Simulation summary

At the DFT-r2SCAN level, Pt$_{7}$Ce$_{2}$Si$_{4}$ (space group Pnma) shows a Ce 5d contribution to N(E$_{F}$) in states per eV per Ce atom of 0.36, a Ce 4f contribution to N(E$_{F}$) in states per eV per Ce atom of 1.81, a Pt 5d contribution to N(E$_{F}$) in states per eV per Pt atom of 0.18 and a Si 3p contribution to N(E$_{F}$) in states per eV per Si atom of 0.25.
According to r²SCAN+rVV10, Bi$_{5}$Sr$_{8}$S (space group I$\bar{4}$) has a Sr 4d contribution to N(E$_{F}$) in states per eV per Sr atom of 0.23, a Bi 6s contribution to N(E$_{F}$) in states per eV per Bi atom of 0.004, a Bi 6p contribution to N(E$_{F}$) in states per eV per Bi atom of 1.00 and a S 3p contribution to N(E$_{F}$) in states per eV per S atom of 0.048.
At the DFT-r2SCAN level, Pt$_{7}$Y (space group Fm$\bar{3}$m) shows an Y 4d contribution to N(E$_{F}$) in states per eV per Y atom of 0.11 and a Pt 5d contribution to N(E$_{F}$) in states per eV per Pt atom of 1.15.
At the DFT-r2SCAN level, Al$_{4}$Ni$_{2}$ScY (space group Amm2) shows an Y 4d contribution to N(E$_{F}$) in states per eV per Y atom of 0.63, a Sc 3d contribution to N(E$_{F}$) in states per eV per Sc atom of 0.71, a Ni 3d contribution to N(E$_{F}$) in states per eV per Ni atom of 0.26 and an Al 3p contribution to N(E$_{F}$) in states per eV per Al atom of 0.26.
According to r²SCAN+rVV10, AlMnTe$_{4}$ (space group P2/m) has a Mn 3d contribution to N(E$_{F}$) in states per eV per Mn atom of 0.13, an Al 3p contribution to N(E$_{F}$) in states per eV per Al atom of 0.058, a Te 5s contribution to N(E$_{F}$) in states per eV per Te atom of 0.006 and a Te 5p contribution to N(E$_{F}$) in states per eV per Te atom of 0.55.
At the r²SCAN+rVV10 level, BiSrSb (space group Cmcm) shows a Sr 4d contribution to N(E$_{F}$) in states per eV per Sr atom of 0.10, a Bi 6s contribution to N(E$_{F}$) in states per eV per Bi atom of 0.026, a Bi 6p contribution to N(E$_{F}$) in states per eV per Bi atom of 0.33, a Sb 5s contribution to N(E$_{F}$) in states per eV per Sb atom of 0.015 and a Sb 5p contribution to N(E$_{F}$) in states per eV per Sb atom of 0.23.
At the DFT-r2SCAN level, La3Pd2Al9 (space group Immm) shows a La 5d contribution to N(E$_{F}$) in states per eV per La atom of 0.65, a La 4f contribution to N(E$_{F}$) in states per eV per La atom of 0.051, a Pd 4d contribution to N(E$_{F}$) in states per eV per Pd atom of 0.14 and an Al 3p contribution to N(E$_{F}$) in states per eV per Al atom of 0.18.
At the DFT-r2SCAN level, Cu$_{9}$YSi$_{2}$ (space group I4$_{1}$/amd) shows an Y 4d contribution to N(E$_{F}$) in states per eV per Y atom of 1.22, a Cu 3d contribution to N(E$_{F}$) in states per eV per Cu atom of 0.17 and a Si 3p contribution to N(E$_{F}$) in states per eV per Si atom of 0.74.
According to DFT-r2SCAN, SnAg$_{3}$Sr$_{3}$ (space group C2/m) has a Sr 4d contribution to N(E$_{F}$) in states per eV per Sr atom of 0.45, an Ag 4d contribution to N(E$_{F}$) in states per eV per Ag atom of 0.035, a Sn 5s contribution to N(E$_{F}$) in states per eV per Sn atom of 0.026 and a Sn 5p contribution to N(E$_{F}$) in states per eV per Sn atom of 0.68.
At the DFT-r2SCAN level, Ir$_{3}$RhCa$_{2}$Sb$_{4}$ (space group P$\bar{4}$m2) shows a Ca 3d contribution to N(E$_{F}$) in states per eV per Ca atom of 0.28, a Rh 4d contribution to N(E$_{F}$) in states per eV per Rh atom of 0.64, an Ir 5d contribution to N(E$_{F}$) in states per eV per Ir atom of 0.42, a Sb 5s contribution to N(E$_{F}$) in states per eV per Sb atom of 0.022 and a Sb 5p contribution to N(E$_{F}$) in states per eV per Sb atom of 0.30.
According to DFT-r2SCAN, In$_{5}$Ir$_{2}$Ca (space group Immm) has a Ca 3d contribution to N(E$_{F}$) in states per eV per Ca atom of 0.23, an Ir 5d contribution to N(E$_{F}$) in states per eV per Ir atom of 0.53, an In 5s contribution to N(E$_{F}$) in states per eV per In atom of 0.042 and an In 5p contribution to N(E$_{F}$) in states per eV per In atom of 0.31.
According to DFT-r2SCAN, Ca2Pt4Ga3Ge (space group P-4m2) has a Ca 3d contribution to N(E$_{F}$) in states per eV per Ca atom of 0.41, a Pt 5d contribution to N(E$_{F}$) in states per eV per Pt atom of 0.26, a Ga 4s contribution to N(E$_{F}$) in states per eV per Ga atom of 0.068, a Ga 4p contribution to N(E$_{F}$) in states per eV per Ga atom of 0.45, a Ge 4s contribution to N(E$_{F}$) in states per eV per Ge atom of 0.045 and a Ge 4p contribution to N(E$_{F}$) in states per eV per Ge atom of 0.59.
At the DFT-r2SCAN level, Sc4AuSnN (space group Cmcm) shows a Sc 3d contribution to N(E$_{F}$) in states per eV per Sc atom of 0.73, an Au 5d contribution to N(E$_{F}$) in states per eV per Au atom of 0.067, a Sn 5s contribution to N(E$_{F}$) in states per eV per Sn atom of 0.004, a Sn 5p contribution to N(E$_{F}$) in states per eV per Sn atom of 0.13 and a N 2p contribution to N(E$_{F}$) in states per eV per N atom of 0.030.
According to r²SCAN+rVV10, La$_{2}$SrBa$_{3}$Te$_{6}$ (space group C2/m) has a Ba 5d contribution to N(E$_{F}$) in states per eV per Ba atom of 0.53, a Sr 4d contribution to N(E$_{F}$) in states per eV per Sr atom of 0.31, a La 5d contribution to N(E$_{F}$) in states per eV per La atom of 1.00, a La 4f contribution to N(E$_{F}$) in states per eV per La atom of 0.16, a Te 5s contribution to N(E$_{F}$) in states per eV per Te atom of 0.002 and a Te 5p contribution to N(E$_{F}$) in states per eV per Te atom of 0.047.
At the DFT-r2SCAN level, Ga$_{4}$Ag$_{4}$Ca$_{3}$ (space group Immm) shows a Ca 3d contribution to N(E$_{F}$) in states per eV per Ca atom of 0.37, an Ag 4d contribution to N(E$_{F}$) in states per eV per Ag atom of 0.070, a Ga 4s contribution to N(E$_{F}$) in states per eV per Ga atom of 0.045 and a Ga 4p contribution to N(E$_{F}$) in states per eV per Ga atom of 0.70.
At the DFT-r2SCAN level, Ta6Cr5Al (space group Immm) shows a Ta 5d contribution to N(E$_{F}$) in states per eV per Ta atom of 0.41, a Cr 3d contribution to N(E$_{F}$) in states per eV per Cr atom of 1.02 and an Al 3p contribution to N(E$_{F}$) in states per eV per Al atom of 0.31.
According to DFT-r2SCAN, Zn$_{4}$CaGe$_{3}$ (space group P4/mmm) has a Ca 3d contribution to N(E$_{F}$) in states per eV per Ca atom of 0.13, a Zn 3d contribution to N(E$_{F}$) in states per eV per Zn atom of 0.009, a Ge 4s contribution to N(E$_{F}$) in states per eV per Ge atom of 0.018 and a Ge 4p contribution to N(E$_{F}$) in states per eV per Ge atom of 0.23.
According to r²SCAN+rVV10, La$_{3}$Se$_{2}$S (space group I4/mmm) has a La 5d contribution to N(E$_{F}$) in states per eV per La atom of 0.86, a La 4f contribution to N(E$_{F}$) in states per eV per La atom of 0.22, a Se 4p contribution to N(E$_{F}$) in states per eV per Se atom of 0.066 and a S 3p contribution to N(E$_{F}$) in states per eV per S atom of 0.065.
At the r²SCAN+rVV10 level, ZrPd$_{2}$Te$_{3}$ (space group P2$_{1}$/m) shows a Pd 4d contribution to N(E$_{F}$) in states per eV per Pd atom of 0.59, a Zr 4d contribution to N(E$_{F}$) in states per eV per Zr atom of 0.54, a Te 5s contribution to N(E$_{F}$) in states per eV per Te atom of 0.013 and a Te 5p contribution to N(E$_{F}$) in states per eV per Te atom of 0.67.
At the r²SCAN+rVV10 level, RbBi2 (space group Fd-3m) shows a Bi 6s contribution to N(E$_{F}$) in states per eV per Bi atom of 0.030 and a Bi 6p contribution to N(E$_{F}$) in states per eV per Bi atom of 0.53.
At the DFT-r2SCAN level, CuPd$_{8}$V$_{2}$ (space group C2/m) shows a V 3d contribution to N(E$_{F}$) in states per eV per V atom of 1.63, a Pd 4d contribution to N(E$_{F}$) in states per eV per Pd atom of 0.43 and a Cu 3d contribution to N(E$_{F}$) in states per eV per Cu atom of 0.22.
At the r²SCAN+rVV10 level, NiLa$_{2}$Sb (space group Pnma) shows a La 5d contribution to N(E$_{F}$) in states per eV per La atom of 0.36, a La 4f contribution to N(E$_{F}$) in states per eV per La atom of 0.037, a Ni 3d contribution to N(E$_{F}$) in states per eV per Ni atom of 0.14, a Sb 5s contribution to N(E$_{F}$) in states per eV per Sb atom of 0.005 and a Sb 5p contribution to N(E$_{F}$) in states per eV per Sb atom of 0.064.
According to DFT-r2SCAN, Ga$_{9}$Zn$_{2}$Mg$_{3}$ (space group Immm) has a Zn 3d contribution to N(E$_{F}$) in states per eV per Zn atom of 0.015, a Ga 4s contribution to N(E$_{F}$) in states per eV per Ga atom of 0.11 and a Ga 4p contribution to N(E$_{F}$) in states per eV per Ga atom of 0.28.
At the DFT-r2SCAN level, CaLi$_{2}$ (space group Fd$\bar{3}$m) shows a Ca 3d contribution to N(E$_{F}$) in states per eV per Ca atom of 0.80.
At the DFT-r2SCAN level, In$_{9}$Ag$_{2}$Ba$_{3}$ (space group Immm) shows a Ba 5d contribution to N(E$_{F}$) in states per eV per Ba atom of 0.34, an Ag 4d contribution to N(E$_{F}$) in states per eV per Ag atom of 0.035, an In 5s contribution to N(E$_{F}$) in states per eV per In atom of 0.044 and an In 5p contribution to N(E$_{F}$) in states per eV per In atom of 0.24.
According to DFT-r2SCAN, perovskite NiLiH$_{3}$ has a Ni 3d contribution to N(E$_{F}$) in states per eV per Ni atom of 0.39 and a H 1s contribution to N(E$_{F}$) in states per eV per H atom of 0.068.
According to DFT-r2SCAN, NiCoP$_{2}$ (space group Pmc2$_{1}$) has a Co 3d contribution to N(E$_{F}$) in states per eV per Co atom of 0.72, a Ni 3d contribution to N(E$_{F}$) in states per eV per Ni atom of 0.40 and a P 3p contribution to N(E$_{F}$) in states per eV per P atom of 0.28.
According to DFT-r2SCAN, W$_{2}$Y$_{2}$C$_{3}$ (space group C2/m) has an Y 4d contribution to N(E$_{F}$) in states per eV per Y atom of 0.23, a W 5d contribution to N(E$_{F}$) in states per eV per W atom of 0.33 and a C 2p contribution to N(E$_{F}$) in states per eV per C atom of 0.073.
According to DFT-r2SCAN, Ba2Pd (space group I41/amd) has a Ba 5d contribution to N(E$_{F}$) in states per eV per Ba atom of 0.61 and a Pd 4d contribution to N(E$_{F}$) in states per eV per Pd atom of 0.027.
At the DFT-r2SCAN level, GaNiSr$_{6}$ (space group Amm2) shows a Sr 4d contribution to N(E$_{F}$) in states per eV per Sr atom of 0.67, a Ni 3d contribution to N(E$_{F}$) in states per eV per Ni atom of 0.52, a Ga 4s contribution to N(E$_{F}$) in states per eV per Ga atom of 0.023 and a Ga 4p contribution to N(E$_{F}$) in states per eV per Ga atom of 0.68.
According to r²SCAN+rVV10, NbCoTe$_{5}$ (space group Cmcm) has a Co 3d contribution to N(E$_{F}$) in states per eV per Co atom of 0.57, a Nb 4d contribution to N(E$_{F}$) in states per eV per Nb atom of 0.46, a Te 5s contribution to N(E$_{F}$) in states per eV per Te atom of 0.010 and a Te 5p contribution to N(E$_{F}$) in states per eV per Te atom of 0.34.
At the r²SCAN+rVV10 level, Bi2CuS4 (space group Pnma) shows a Bi 6s contribution to N(E$_{F}$) in states per eV per Bi atom of 0.16, a Bi 6p contribution to N(E$_{F}$) in states per eV per Bi atom of 0.067, a Cu 3d contribution to N(E$_{F}$) in states per eV per Cu atom of 0.86 and a S 3p contribution to N(E$_{F}$) in states per eV per S atom of 0.72.